Relaxed structures from a DFT study of these cases:
- a Se vacancy with added NH near the interface of amorphous HfO2 on monolayer WSe2
- a Se vacancy near the interface of amorphous HfO2 on monolayer WSe2

They can include metastable forms and reference structures, such as a clean host or a free molecule. Learned potentials proposed many of the starting structures, and made any amorphous part.

A periodic cell (H9Hf50NO104Se31W16, charge -2), relaxed in r2SCAN+rVV10:
211
Lattice="13.1978 0 0 0 11.4296 0 0 0 20.1295" pbc="T T T"
Se 5.267 0.651 1.268
Se 8.62 0.61 1.496
Se 6.926 3.478 1.475
Se 10.277 3.466 1.537
Se 5.239 6.344 1.516
Se 8.6 6.359 1.506
Se 6.974 9.235 1.506
Se 1.954 0.599 1.574
Se 11.907 0.625 1.575
Se 3.605 3.447 1.555
Se 0.334 3.471 1.57
Se 1.973 6.335 1.59
Se 11.911 6.317 1.576
Se 0.331 9.182 1.581
Se 3.582 9.24 1.562
Se 10.277 9.197 1.552
W 5.292 2.397 3.116
W 6.926 5.392 3.138
W 5.281 8.283 3.147
W 6.829 11.198 3.099
W 1.977 2.503 3.235
W 8.586 2.52 3.154
W 11.886 2.52 3.244
W 3.634 5.366 3.206
W 10.232 5.374 3.198
W 11.888 8.224 3.24
W 1.983 8.251 3.245
W 8.601 8.262 3.182
W 10.242 11.096 3.209
W 3.755 11.181 3.153
W 0.334 5.365 3.251
W 0.329 11.078 3.259
N 5.304 0.638 4.065
Se 8.5 0.619 4.822
Se 6.904 3.435 4.781
Se 8.552 6.336 4.829
Se 5.298 6.367 4.794
Se 6.906 9.3 4.804
Se 2.075 0.59 4.886
Se 11.866 0.617 4.917
Se 3.695 3.398 4.85
Se 0.339 3.464 4.917
Se 10.19 3.471 4.866
Se 1.999 6.324 4.891
Se 11.86 6.314 4.906
Se 0.337 9.176 4.923
Se 10.218 9.197 4.887
Se 3.694 9.279 4.856
H 6.228 0.912 6.288
H 2.913 5.821 7.05
H 5.86 6.648 7.031
O 5.445 3.439 7.297
H 8.501 7.095 7.295
H 0.397 0.367 7.512
O 3.55 6.127 7.713
O 0.149 10.879 7.716
O 0.967 2.098 7.776
O 11 2.525 7.841
O 6.169 6.319 7.89
Hf 5.997 1.647 7.982
O 8.425 7.759 7.996
O 2.83 9.397 8.201
O 4.037 0.957 8.288
O 8.01 1.379 8.533
O 13.114 5.059 8.505
Hf 12.717 3.178 8.629
O 1.056 7.691 8.555
Hf 5.038 4.691 8.734
O 11.958 8.665 8.922
O 10.702 6.413 9.044
O 6.041 11.158 9.022
Hf 2.431 1.912 9.076
O 3.178 3.815 9.139
Hf 3.008 7.526 9.115
Hf 0.68 9.675 9.113
Hf 10.032 8.28 9.318
O 5.014 8.528 9.345
Hf 4.082 10.5 9.29
Hf 9.945 2.036 9.364
Hf 6.846 7.51 9.467
O 8.801 3.764 9.625
Hf 12.756 6.711 9.57
O 9.903 11.228 9.736
O 5.826 3.019 9.763
O 2.109 11.415 9.802
O 8.138 9.219 9.872
Hf 7.831 11.252 9.908
O 0.869 2.945 10.243
O 6.519 5.575 10.2
O 4.06 6.031 10.239
O 11.792 1.356 10.274
O 11.328 3.663 10.348
Hf 9.938 5.201 10.615
O 1.632 6.264 10.616
O 2.27 9.062 10.634
O 8.826 7.052 10.743
O 13.078 10.593 10.935
Hf 7.307 3.312 11.017
Hf 2.396 4.394 10.989
O 8.405 1.452 11.146
O 3.191 2.109 11.124
O 13.133 8.047 11.208
O 10.515 8.997 11.232
Hf 11.189 11.125 11.35
O 11.596 6.085 11.412
O 4.285 10.774 11.368
O 6.401 7.875 11.591
O 7.073 10.509 11.714
Hf 12.662 2.675 11.809
Hf 1.723 11.015 11.832
Hf 5.254 6.083 11.887
O 8.896 4.362 12.142
Hf 1.733 7.761 12.138
Hf 8.459 8.758 12.074
O 6.298 1.918 12.328
Hf 4.397 1.298 12.428
O 0.902 4.26 12.388
O 3.789 4.677 12.393
O 6.363 4.463 12.512
O 3.829 7.818 12.47
Hf 5.29 9.383 12.611
O 0.774 1.259 12.662
O 11.27 1.265 12.735
Hf 11.708 7.674 12.665
O 9.385 10.675 12.889
Hf 7.652 0.533 13.141
O 1.375 9.517 13.17
O 2.963 0.174 13.37
O 11.805 3.729 13.354
O 9.753 8.059 13.513
O 0.453 7.125 13.623
O 5.614 11.305 13.641
O 7.164 8.944 13.721
O 11.917 9.544 13.682
O 8.57 2.261 13.822
Hf 7.862 4.237 13.924
O 3.699 2.483 13.995
Hf 0.061 5.065 14.134
O 7.995 6.238 14.098
O 5.243 6.313 14.065
Hf 10.548 2.415 14.25
O 11.459 6.209 14.164
Hf 4.285 4.368 14.424
Hf 1.883 1.538 14.467
O 2.674 5.606 14.578
O 4.807 9.006 14.632
O 0.704 3.141 14.838
Hf 10.23 10.039 14.791
O 6.242 3.877 15.064
O 9.62 4.272 15.147
Hf 6.654 7.541 15.097
Hf 0.343 9.397 15.065
O 7.729 11.353 15.125
Hf 9.765 6.497 15.162
Hf 3.508 7.295 15.25
O 10.269 0.654 15.279
O 1.211 11.249 15.441
Hf 5.642 10.731 15.573
O 2.08 8.608 15.773
O 10.164 8.35 15.947
O 11.515 2.607 16.1
O 11.934 10.291 16.057
O 13.167 5.192 16.159
O 7.959 6.821 16.446
O 5.198 7.108 16.409
O 2.288 2.087 16.478
O 4.223 3.992 16.525
O 6.08 1.135 16.645
O 6.707 9.332 16.58
O 12.913 8.004 16.809
O 4.008 11.082 16.789
O 8.137 2.863 16.867
Hf 0.253 3.221 16.898
Hf 8.31 0.78 16.951
Hf 11.412 0.583 17.131
Hf 6.199 3.395 17.059
O 10.226 5.843 17.1
O 2.954 6.576 17.061
O 9.618 10.611 17.145
Hf 10.102 3.732 17.259
Hf 1.96 0.144 17.401
O 0.092 1.191 17.598
Hf 1.696 8.003 17.825
Hf 10.816 8.917 17.796
Hf 12.387 6.123 17.905
O 9.975 1.688 17.986
O 6.455 5.131 18.039
Hf 3.217 3.122 18.09
O 11.909 4.099 18.167
Hf 4.742 6.47 18.228
Hf 8.174 6.424 18.337
O 1.4 9.948 18.3
Hf 5.089 0.504 18.437
O 1.419 3.775 18.371
O 7.316 0.045 18.541
O 5.226 2.592 18.637
O 8.887 8.362 18.584
Hf 7.095 9.419 18.552
O 11.718 10.568 18.716
O 3.118 1.13 18.776
O 9.013 4.564 18.917
O 0.821 6.61 18.872
O 11.309 7.43 18.932
O 6.47 7.486 18.892
O 3.61 8.076 18.904
H 12.646 10.459 18.991
O 3.622 4.977 19.127
H 4.12 8.911 19.116
O 5.247 10.046 19.064
H 2.704 5.294 19.249
H 8.508 3.984 19.505

A periodic cell (H9Hf50NO104Se31W16), relaxed in r2SCAN+rVV10:
211
Lattice="13.1978 0 0 0 11.4296 0 0 0 20.1295" pbc="T T T"
Se 5.274 0.664 1.326
Se 8.614 0.616 1.539
Se 6.927 3.484 1.514
Se 5.243 6.346 1.543
Se 8.601 6.364 1.534
Se 6.973 9.244 1.539
Se 1.958 0.612 1.602
Se 11.899 0.627 1.605
Se 0.335 3.479 1.599
Se 3.611 3.453 1.591
Se 10.28 3.473 1.562
Se 1.976 6.339 1.618
Se 11.919 6.322 1.612
Se 0.329 9.192 1.601
Se 10.275 9.211 1.584
Se 3.589 9.253 1.596
W 6.827 11.2 3.146
W 5.295 2.411 3.164
W 8.592 2.532 3.183
W 3.636 5.377 3.237
W 6.929 5.401 3.173
W 10.236 5.38 3.226
W 5.292 8.281 3.174
W 8.602 8.27 3.212
W 3.756 11.205 3.189
W 1.975 2.514 3.266
W 11.886 2.527 3.272
W 0.339 5.371 3.284
W 11.889 8.233 3.268
W 1.975 8.256 3.264
W 0.332 11.086 3.284
W 10.237 11.104 3.255
N 5.307 0.652 4.152
Se 6.922 3.45 4.813
Se 5.3 6.373 4.823
Se 6.911 9.291 4.838
Se 2.069 0.603 4.916
Se 8.495 0.639 4.864
Se 11.872 0.626 4.946
Se 3.685 3.417 4.882
Se 0.335 3.471 4.948
Se 10.197 3.48 4.896
Se 1.998 6.338 4.918
Se 8.56 6.344 4.857
Se 11.863 6.322 4.935
Se 0.335 9.185 4.946
Se 10.22 9.199 4.92
Se 3.692 9.286 4.851
H 2.971 5.695 6.978
H 5.881 6.595 7.017
H 2.957 9.429 7.019
O 5.462 3.387 7.312
H 8.476 7.066 7.284
H 0.36 0.303 7.529
O 3.534 5.984 7.712
O 0.096 10.824 7.747
O 0.972 2.07 7.788
O 11.019 2.502 7.859
O 6.157 6.271 7.891
O 8.391 7.722 7.993
O 2.881 9.394 7.989
Hf 5.998 1.707 8.158
O 4.067 0.911 8.277
O 7.998 1.323 8.499
O 13.151 5.042 8.508
O 1.053 7.695 8.505
Hf 12.73 3.163 8.635
Hf 5.031 4.675 8.746
O 11.916 8.649 8.891
O 10.681 6.39 9.01
Hf 2.432 1.856 9.068
Hf 2.987 7.429 9.096
O 6.04 11.133 9.06
Hf 0.584 9.646 9.183
O 3.248 3.717 9.265
Hf 9.998 8.26 9.303
O 4.993 8.497 9.262
Hf 4.13 10.444 9.342
Hf 9.961 2.002 9.378
Hf 12.73 6.705 9.517
Hf 6.836 7.465 9.464
O 8.808 3.737 9.626
O 2.103 11.327 9.698
O 5.848 2.87 9.758
O 9.913 11.196 9.764
O 8.11 9.184 9.864
Hf 7.86 11.216 9.937
O 6.49 5.472 10.187
O 4.065 6.032 10.207
O 11.752 1.362 10.33
O 0.884 2.917 10.264
O 11.352 3.684 10.348
O 2.4 8.995 10.408
Hf 9.947 5.193 10.6
O 1.642 6.292 10.576
O 8.801 7.018 10.729
O 13.115 10.673 10.946
Hf 2.325 4.438 10.999
O 8.437 1.447 11.128
O 3.089 1.764 11.149
Hf 7.357 3.304 11.06
O 13.161 8.125 11.1
O 10.495 8.973 11.212
O 11.615 6.132 11.357
O 4.301 10.712 11.375
Hf 11.195 11.107 11.42
O 6.37 7.835 11.559
O 7.097 10.484 11.73
Hf 12.628 2.719 11.839
Hf 1.766 11.289 11.768
Hf 5.237 6.043 11.898
O 8.897 4.352 12.136
Hf 1.746 7.871 12.061
Hf 8.456 8.724 12.088
O 6.335 1.895 12.32
O 0.868 4.307 12.389
O 3.764 4.639 12.368
O 3.806 7.808 12.447
Hf 4.447 1.267 12.489
O 6.367 4.442 12.523
Hf 11.718 7.699 12.632
Hf 5.285 9.338 12.639
O 0.779 1.352 12.716
O 11.286 1.273 12.777
O 9.391 10.666 12.899
O 1.444 9.657 13.02
Hf 7.68 0.51 13.172
O 2.986 0.213 13.411
O 11.824 3.749 13.406
O 0.488 7.199 13.534
O 9.779 8.062 13.511
O 11.924 9.627 13.527
O 5.621 11.28 13.642
O 7.132 8.885 13.715
O 8.564 2.26 13.816
O 3.761 2.514 13.998
Hf 7.868 4.241 13.956
O 5.218 6.308 14.035
O 8.012 6.24 14.107
Hf 0.098 5.123 14.197
O 11.501 6.252 14.151
Hf 10.549 2.426 14.281
Hf 1.942 1.625 14.508
Hf 4.285 4.401 14.471
O 2.633 5.609 14.578
O 4.749 9.001 14.642
Hf 0.431 9.592 14.841
Hf 10.266 10.042 14.816
O 0.752 3.214 14.88
O 6.248 3.917 15.091
O 9.627 4.266 15.143
Hf 6.641 7.512 15.133
O 7.72 11.304 15.134
Hf 9.796 6.492 15.18
O 10.213 0.665 15.302
Hf 3.431 7.312 15.26
O 1.294 11.312 15.414
Hf 5.628 10.716 15.594
O 1.897 8.557 15.738
O 12.032 10.357 15.9
O 10.208 8.341 15.954
O 11.524 2.588 16.108
O 13.12 5.221 16.227
O 5.142 7.04 16.381
O 2.328 2.096 16.502
O 4.221 4.011 16.548
O 7.964 6.807 16.46
O 6.078 1.114 16.649
O 6.656 9.287 16.587
O 4.005 11.064 16.811
Hf 8.344 0.742 16.947
O 8.141 2.827 16.864
Hf 0.234 3.237 16.934
Hf 11.431 0.538 17.13
Hf 6.21 3.39 17.081
O 10.224 5.805 17.102
O 2.881 6.615 17.063
O 12.721 7.957 17.108
O 9.698 10.56 17.108
Hf 10.094 3.699 17.283
Hf 1.97 0.15 17.427
O 0.111 1.177 17.583
Hf 1.575 7.986 17.853
Hf 10.826 8.807 17.861
O 9.988 1.642 17.987
O 6.445 5.124 18.049
Hf 3.218 3.126 18.123
Hf 12.328 6.077 18.078
O 11.883 4.027 18.218
Hf 4.699 6.474 18.231
O 1.383 9.947 18.303
Hf 5.093 0.501 18.448
O 1.411 3.753 18.408
Hf 8.162 6.408 18.362
O 7.337 0 18.523
O 8.832 8.358 18.59
Hf 7.046 9.389 18.575
O 5.23 2.586 18.652
O 11.786 10.482 18.657
O 3.122 1.126 18.798
O 8.995 4.537 18.927
O 6.426 7.46 18.904
O 3.554 8.067 18.906
H 12.733 10.365 18.874
O 0.81 6.577 18.972
O 3.595 4.99 19.144
O 11.117 7.285 19.071
O 5.225 10.06 19.108
H 4.037 8.898 19.156
H 2.677 5.306 19.281
H 8.496 3.963 19.526

A periodic cell (H9Hf50NO104Se31W16, charge +1, net moment 1 μB), relaxed in r2SCAN+rVV10:
211
Lattice="13.1978 0 0 0 11.4296 0 0 0 20.1295" pbc="T T T"
Se 5.283 0.657 1.329
Se 8.623 0.617 1.54
Se 6.941 3.479 1.517
Se 5.251 6.327 1.545
Se 8.612 6.359 1.542
Se 6.976 9.224 1.542
Se 1.959 0.614 1.604
Se 11.901 0.63 1.604
Se 3.611 3.449 1.591
Se 0.335 3.48 1.593
Se 10.29 3.477 1.558
Se 1.978 6.33 1.613
Se 11.922 6.327 1.608
Se 0.336 9.194 1.601
Se 3.6 9.234 1.596
Se 10.275 9.21 1.585
W 6.844 11.185 3.145
W 5.301 2.418 3.166
W 8.607 2.534 3.185
W 3.633 5.363 3.237
W 6.942 5.389 3.176
W 10.248 5.378 3.228
W 5.299 8.26 3.176
W 8.604 8.263 3.217
W 3.756 11.192 3.193
W 1.973 2.515 3.265
W 11.891 2.529 3.271
W 0.339 5.371 3.28
W 1.985 8.241 3.26
W 11.895 8.236 3.267
W 0.335 11.093 3.283
W 10.241 11.109 3.254
N 5.307 0.643 4.102
Se 6.939 3.448 4.813
Se 5.302 6.351 4.825
Se 3.696 9.259 4.844
Se 6.914 9.271 4.838
Se 2.061 0.606 4.912
Se 8.51 0.643 4.862
Se 11.876 0.629 4.945
Se 3.679 3.412 4.883
Se 0.335 3.475 4.948
Se 10.211 3.483 4.902
Se 1.996 6.329 4.917
Se 8.572 6.337 4.859
Se 11.871 6.325 4.937
Se 0.345 9.185 4.943
Se 10.225 9.201 4.92
H 5.843 6.627 7.032
H 2.922 9.444 7.021
H 2.882 5.616 7.084
O 5.474 3.389 7.309
H 8.484 7.031 7.314
H 0.36 0.306 7.55
O 3.532 5.986 7.696
O 0.105 10.815 7.73
O 0.967 2.071 7.781
O 11.018 2.499 7.855
O 6.141 6.286 7.89
O 8.392 7.715 7.993
O 2.873 9.399 7.988
Hf 5.992 1.715 8.185
O 4.061 0.915 8.267
O 7.993 1.327 8.496
O 13.149 5.042 8.49
O 1.054 7.693 8.501
Hf 12.726 3.165 8.64
Hf 5.03 4.681 8.746
O 11.917 8.646 8.886
O 10.68 6.389 9.007
Hf 2.428 1.86 9.067
Hf 2.988 7.431 9.101
O 6.035 11.138 9.066
O 3.241 3.726 9.248
Hf 0.582 9.643 9.184
Hf 9.999 8.26 9.308
O 4.986 8.501 9.258
Hf 4.124 10.449 9.342
Hf 9.962 2.005 9.382
Hf 12.731 6.702 9.514
Hf 6.834 7.471 9.469
O 8.808 3.741 9.625
O 2.101 11.332 9.697
O 5.835 2.884 9.771
O 9.914 11.201 9.763
O 8.111 9.186 9.858
Hf 7.862 11.217 9.936
O 6.493 5.478 10.18
O 4.067 6.03 10.207
O 11.753 1.367 10.331
O 0.883 2.921 10.261
O 11.353 3.688 10.345
O 2.4 8.996 10.404
Hf 9.947 5.196 10.602
O 1.644 6.291 10.571
O 8.803 7.022 10.733
O 13.115 10.675 10.943
Hf 2.328 4.435 11
O 8.437 1.451 11.125
O 3.091 1.78 11.144
Hf 7.361 3.311 11.063
O 13.163 8.126 11.095
O 10.496 8.977 11.212
O 11.618 6.135 11.355
O 4.293 10.719 11.372
Hf 11.196 11.11 11.422
O 6.37 7.839 11.555
O 7.099 10.486 11.726
Hf 12.628 2.723 11.842
Hf 1.767 11.293 11.767
Hf 5.238 6.045 11.898
O 8.901 4.35 12.138
Hf 1.745 7.87 12.059
Hf 8.457 8.729 12.09
O 6.338 1.902 12.321
O 0.869 4.311 12.39
O 3.767 4.64 12.37
O 3.806 7.809 12.44
Hf 4.446 1.279 12.487
O 6.372 4.45 12.521
Hf 11.719 7.702 12.63
Hf 5.281 9.343 12.63
O 0.779 1.357 12.716
O 11.288 1.275 12.78
O 9.391 10.668 12.899
O 1.448 9.66 13.017
Hf 7.681 0.514 13.168
O 2.987 0.222 13.408
O 11.827 3.751 13.411
O 0.487 7.207 13.535
O 9.78 8.069 13.516
O 11.925 9.633 13.523
O 5.62 11.286 13.632
O 7.128 8.89 13.711
O 8.566 2.262 13.82
O 3.761 2.52 14.001
Hf 7.87 4.241 13.957
O 5.215 6.311 14.033
O 8.015 6.242 14.103
Hf 0.099 5.126 14.2
O 11.502 6.255 14.151
Hf 10.551 2.426 14.284
Hf 1.941 1.629 14.507
Hf 4.281 4.407 14.472
O 2.629 5.616 14.579
O 4.743 9.006 14.634
Hf 0.434 9.598 14.834
Hf 10.271 10.04 14.813
O 0.755 3.221 14.887
O 6.246 3.922 15.091
O 9.629 4.269 15.15
Hf 6.636 7.511 15.119
O 7.715 11.306 15.131
Hf 9.796 6.495 15.179
O 10.21 0.664 15.309
Hf 3.425 7.32 15.259
O 1.297 11.316 15.414
Hf 5.626 10.721 15.579
O 1.891 8.562 15.747
O 12.034 10.356 15.901
O 10.212 8.341 15.958
O 11.525 2.587 16.114
O 13.115 5.223 16.234
O 5.138 7.05 16.377
O 2.33 2.096 16.505
O 7.958 6.816 16.452
O 6.074 1.119 16.64
O 4.22 4.02 16.553
O 6.651 9.288 16.574
O 4.007 11.06 16.81
Hf 8.346 0.742 16.94
O 8.141 2.828 16.87
Hf 0.232 3.24 16.937
Hf 11.431 0.536 17.132
Hf 6.208 3.384 17.074
O 10.207 5.812 17.117
O 2.879 6.619 17.065
O 12.72 7.955 17.124
O 9.696 10.558 17.117
Hf 10.094 3.699 17.284
Hf 1.965 0.148 17.426
O 0.112 1.176 17.588
Hf 1.573 7.987 17.858
Hf 10.825 8.807 17.864
O 9.989 1.642 17.992
O 6.448 5.12 18.048
Hf 3.217 3.122 18.119
Hf 12.327 6.079 18.085
O 11.88 4.031 18.226
Hf 4.7 6.467 18.219
Hf 8.166 6.403 18.343
O 1.385 9.947 18.317
Hf 5.091 0.495 18.43
O 1.411 3.747 18.418
Hf 7.045 9.383 18.545
O 7.333 11.426 18.514
O 8.83 8.354 18.601
O 5.23 2.579 18.654
O 11.793 10.478 18.663
O 3.122 1.12 18.801
H 12.747 10.354 18.85
O 8.991 4.534 18.938
O 6.423 7.457 18.904
O 3.559 8.056 18.925
O 0.81 6.577 18.986
O 11.119 7.289 19.088
H 4.052 8.89 19.149
O 5.232 10.061 19.123
O 3.592 4.988 19.151
H 2.669 5.305 19.256
H 8.458 3.948 19.492

A periodic cell (H9Hf50NO104Se31W16, charge +1, net moment 1 μB), relaxed in r2SCAN+rVV10:
211
Lattice="13.1978 0 0 0 11.4296 0 0 0 20.1295" pbc="T T T"
Se 5.285 0.661 1.333
Se 8.629 0.624 1.535
Se 6.945 3.488 1.512
Se 10.298 3.488 1.548
Se 5.257 6.344 1.543
Se 8.616 6.374 1.536
Se 6.98 9.236 1.544
Se 1.971 0.618 1.616
Se 11.912 0.637 1.604
Se 0.343 3.491 1.583
Se 3.619 3.458 1.585
Se 11.923 6.348 1.589
Se 1.985 6.35 1.607
Se 0.347 9.209 1.605
Se 3.607 9.246 1.592
Se 10.281 9.221 1.583
W 6.852 11.197 3.147
W 5.306 2.426 3.163
W 8.617 2.543 3.174
W 3.639 5.374 3.229
W 6.947 5.401 3.17
W 10.255 5.392 3.217
W 5.295 8.278 3.179
W 8.61 8.275 3.216
W 3.769 11.187 3.203
W 1.981 2.532 3.261
W 11.899 2.541 3.263
W 0.34 5.386 3.265
W 11.902 8.248 3.264
W 2.002 8.261 3.266
W 0.339 11.101 3.291
W 10.248 11.12 3.252
N 5.315 0.652 4.111
Se 6.951 3.455 4.801
Se 5.308 6.362 4.821
Se 6.918 9.283 4.838
Se 2.07 0.622 4.91
Se 11.879 0.644 4.944
Se 8.519 0.657 4.859
Se 3.685 3.427 4.878
Se 0.339 3.494 4.938
Se 10.218 3.497 4.89
Se 1.999 6.338 4.907
Se 8.579 6.346 4.853
Se 11.877 6.336 4.927
Se 0.353 9.192 4.946
Se 10.233 9.212 4.918
Se 3.704 9.263 4.881
H 3.58 0.82 7.035
H 5.84 6.697 7.047
H 2.904 5.714 7.051
O 5.488 3.463 7.27
H 8.503 7.054 7.302
H 0.369 0.37 7.512
O 3.537 6.049 7.702
O 0.155 10.867 7.686
O 0.946 2.094 7.775
O 10.988 2.518 7.836
O 3.959 0.962 7.924
O 6.137 6.341 7.898
O 8.411 7.737 7.983
Hf 6.083 1.794 8.102
O 2.881 9.351 8.132
O 8.011 1.352 8.424
O 13.116 5.06 8.505
O 1.036 7.687 8.517
Hf 12.689 3.19 8.621
Hf 5.014 4.73 8.729
O 11.944 8.679 8.9
O 10.69 6.422 9.024
Hf 2.352 1.915 9.121
Hf 2.966 7.5 9.079
Hf 0.661 9.67 9.099
O 5.924 11.322 9.059
O 3.231 3.75 9.184
Hf 10.021 8.294 9.29
Hf 4.082 10.375 9.338
Hf 9.963 2.026 9.386
O 5.041 8.54 9.37
Hf 6.876 7.47 9.488
O 8.788 3.751 9.609
Hf 12.73 6.722 9.555
O 5.838 2.89 9.706
O 2.16 11.379 9.716
O 8.106 9.227 9.829
O 9.882 11.237 9.752
Hf 7.811 11.245 9.904
O 0.88 2.936 10.232
O 6.492 5.469 10.177
O 4.063 6.041 10.209
O 11.792 1.352 10.277
O 11.321 3.656 10.331
Hf 9.935 5.202 10.595
O 1.633 6.282 10.584
O 2.312 9.041 10.557
O 8.785 7.043 10.695
O 13.121 10.619 10.901
Hf 7.325 3.344 11.046
Hf 2.361 4.443 10.986
O 8.385 1.464 11.075
O 3.187 1.923 11.098
O 13.135 8.061 11.174
O 10.498 8.988 11.204
O 11.585 6.093 11.386
O 4.236 10.713 11.402
Hf 11.213 11.106 11.358
O 6.403 7.833 11.585
O 7.064 10.507 11.688
Hf 12.661 2.666 11.827
Hf 1.782 11.071 11.809
Hf 5.229 6.066 11.901
O 8.874 4.36 12.12
Hf 1.729 7.803 12.124
Hf 8.459 8.75 12.075
O 6.307 1.919 12.307
O 0.89 4.271 12.368
O 3.769 4.656 12.37
Hf 4.417 1.275 12.475
O 6.353 4.459 12.521
O 3.821 7.797 12.452
O 0.798 1.274 12.648
Hf 5.283 9.349 12.621
O 11.284 1.251 12.737
Hf 11.709 7.674 12.658
O 9.375 10.67 12.874
Hf 7.657 0.522 13.144
O 1.388 9.557 13.121
O 2.971 0.171 13.408
O 11.813 3.724 13.354
O 9.752 8.036 13.482
O 0.46 7.149 13.602
O 11.908 9.562 13.637
O 5.621 11.29 13.627
O 7.159 8.93 13.708
O 8.576 2.257 13.78
Hf 7.856 4.228 13.949
O 3.699 2.489 13.988
O 7.991 6.226 14.096
O 5.221 6.301 14.055
Hf 0.078 5.078 14.151
O 11.472 6.211 14.153
Hf 10.551 2.417 14.256
Hf 4.268 4.366 14.447
Hf 1.884 1.542 14.486
O 2.649 5.599 14.574
O 4.794 8.994 14.626
O 0.71 3.151 14.841
Hf 10.225 10.053 14.793
Hf 0.342 9.422 15.034
O 6.234 3.876 15.069
O 9.622 4.261 15.135
Hf 6.646 7.528 15.096
O 7.725 11.343 15.114
Hf 9.77 6.492 15.156
O 10.245 0.664 15.285
Hf 3.483 7.29 15.259
O 1.211 11.25 15.444
Hf 5.631 10.726 15.572
O 2.047 8.6 15.768
O 10.164 8.351 15.924
O 11.94 10.307 16.018
O 11.517 2.605 16.103
O 13.164 5.2 16.169
O 7.958 6.824 16.439
O 5.187 7.09 16.401
O 2.296 2.083 16.484
O 4.22 3.994 16.532
O 6.078 1.124 16.638
O 6.689 9.325 16.574
O 12.874 8.017 16.846
O 4.008 11.068 16.8
Hf 8.316 0.774 16.945
O 8.137 2.86 16.86
Hf 0.249 3.225 16.908
Hf 11.413 0.578 17.134
Hf 6.201 3.391 17.068
O 10.223 5.837 17.091
O 2.94 6.583 17.07
O 9.628 10.599 17.131
Hf 10.104 3.725 17.265
Hf 1.952 0.143 17.415
O 0.093 1.191 17.601
Hf 1.676 8.008 17.836
Hf 10.828 8.897 17.785
Hf 12.377 6.122 17.927
O 9.974 1.68 17.989
O 6.454 5.129 18.042
Hf 3.216 3.116 18.096
O 11.906 4.094 18.177
Hf 4.737 6.47 18.227
Hf 8.174 6.424 18.326
O 1.392 9.951 18.324
Hf 5.087 0.495 18.425
O 1.421 3.769 18.384
O 7.322 0.037 18.536
Hf 7.092 9.414 18.537
O 5.23 2.579 18.646
O 8.879 8.361 18.584
O 11.736 10.547 18.701
O 3.118 1.124 18.789
O 9.012 4.566 18.925
O 0.812 6.618 18.896
O 6.465 7.483 18.902
O 3.603 8.073 18.923
H 12.675 10.428 18.938
O 11.279 7.412 18.951
O 3.622 4.974 19.143
H 4.115 8.908 19.129
O 5.258 10.057 19.108
H 2.699 5.291 19.235
H 8.484 3.977 19.481
